First-principles data

We ran DFT-PBE on WGeSi (I4mm) and found that its bulk modulus is 196 GPa.

When a neutral zinc-site vacancy (site 1 of 3) in MgCd2Zn3O6 (P3m1) (36-atom cell, from the pure elements) is calculated with DFT-PBEsol (remark: doubtful: it includes the strain energy of another functional's geometry), the defect formation energy is 6.2 eV.

When a (1 0 1) slab of Bi2O2S (I4/mmm) (11.1 Å film) is calculated with HSE06@PBE, the electron affinity is 2.9 eV.

We ran CHGNet 0.3.0 (machine-learned potential) on a (0 1 0) slab of ordered Sc0.75Al0.25N (C2/m) (6.2 Å film) (remark: doubtful: the cells may differ in a second way, such as a distortion that only some of them made, so their differences needn't come from the stated change) and found that its surface energy is 1.4 J/m².